Simulation summary

orthorhombic YMgNi intermetallic in Pmma / r2SCAN meta-GGA / resistivity times mean free path along worst axis 34.0 ×10⁻¹⁶ Ω m²
Sr2LaMg2In2 in R-3m / r2SCAN meta-GGA / resistivity times mean free path along worst axis 41.2 ×10⁻¹⁶ Ω m² / spin polarisation of current -19 %
Mg2NiSn2 in I41/amd / r2SCAN meta-GGA / resistivity times mean free path along worst axis 23.1 ×10⁻¹⁶ Ω m²
rhombohedral YZr$_{2}$Fe$_{9}$ intermetallic in R$\bar{3}$m / r2SCAN meta-GGA / resistivity times mean free path along worst axis 31.6 ×10⁻¹⁶ Ω m² / spin polarisation of current 10 %
monoclinic silver chromium fluoride Ag$_{3}$CrF$_{7}$ in Cm / r2SCAN+U / resistivity times mean free path along worst axis 816 ×10⁻¹⁶ Ω m² / spin polarisation of current 100 %
monoclinic hafnium molybdenum boride Hf$_{3}$MoB$_{4}$ in Pm / r2SCAN meta-GGA / resistivity times mean free path along worst axis 34.0 ×10⁻¹⁶ Ω m²
Zr2NiPdCu2Ga2 in P-4m2 / r2SCAN meta-GGA / resistivity times mean free path along worst axis 20.5 ×10⁻¹⁶ Ω m²
tetragonal Sc$_{2}$NiAl intermetallic in P4/mmm / r2SCAN meta-GGA / resistivity times mean free path along worst axis 34.6 ×10⁻¹⁶ Ω m²
TiMo3Fe8 in P3m1 / r2SCAN meta-GGA / resistivity times mean free path along worst axis 19.7 ×10⁻¹⁶ Ω m² / spin polarisation of current -38 %
monoclinic La$_{2}$AuIn$_{2}$ intermetallic in C2/m / r2SCAN meta-GGA / resistivity times mean free path along worst axis 47.6 ×10⁻¹⁶ Ω m²
SrCu2Zn2 in C2/c / r2SCAN meta-GGA / resistivity times mean free path along worst axis 17.7 ×10⁻¹⁶ Ω m²
tetragonal YTi$_{2}$CoIr intermetallic in I4mm / r2SCAN meta-GGA / resistivity times mean free path along worst axis 18.2 ×10⁻¹⁶ Ω m²
monoclinic erbium ruthenium carbide Er$_{10}$Ru$_{10}$C$_{19}$ in Cm / r2SCAN meta-GGA / resistivity times mean free path along worst axis 218 ×10⁻¹⁶ Ω m²
tetragonal nickel indium carbide Ni$_{6}$In$_{2}$C in P4/mmm / r2SCAN meta-GGA / resistivity times mean free path along worst axis 16.5 ×10⁻¹⁶ Ω m² / spin polarisation of current 35 %
tetragonal protactinium plutonium selenide PaPuSe$_{4}$ in P4/mmm / r2SCAN+rVV10 / resistivity times mean free path along worst axis 405 ×10⁻¹⁶ Ω m² / spin polarisation of current 100 %
monoclinic Nb$_{6}$P$_{2}$N in C2/m / r2SCAN meta-GGA / resistivity times mean free path along worst axis 16.8 ×10⁻¹⁶ Ω m²
Sc3Zr13 in Amm2 / r2SCAN meta-GGA / resistivity times mean free path along worst axis 13.2 ×10⁻¹⁶ Ω m²
trigonal HfNbMn$_{4}$ intermetallic in P$\bar{3}$m1 / r2SCAN meta-GGA / resistivity times mean free path along worst axis 37.9 ×10⁻¹⁶ Ω m²
orthorhombic MnNi$_{4}$Ir intermetallic in Cmmm / r2SCAN meta-GGA / resistivity times mean free path along worst axis 13.0 ×10⁻¹⁶ Ω m² / spin polarisation of current 46 %
orthorhombic NiIr$_{3}$Ga$_{3}$ intermetallic in Cmmm / r2SCAN meta-GGA / resistivity times mean free path along worst axis 19.5 ×10⁻¹⁶ Ω m² / spin polarisation of current 51 %
V2FeRu3 in P4/mmm / r2SCAN meta-GGA / resistivity times mean free path along worst axis 18.2 ×10⁻¹⁶ Ω m² / spin polarisation of current -21 %
monoclinic Y$_{6}$Te$_{5}$Se in C2/m / r2SCAN+rVV10 / resistivity times mean free path along worst axis 69.6 ×10⁻¹⁶ Ω m²
tetragonal iron cobalt rhodium nitride FeCo$_{2}$RhN in P4/mmm / r2SCAN meta-GGA / resistivity times mean free path along worst axis 13.5 ×10⁻¹⁶ Ω m² / spin polarisation of current -10 %
tetragonal CoPt intermetallic in I4$_{1}$/amd / r2SCAN meta-GGA / resistivity times mean free path along worst axis 8.89 ×10⁻¹⁶ Ω m² / spin polarisation of current 25 %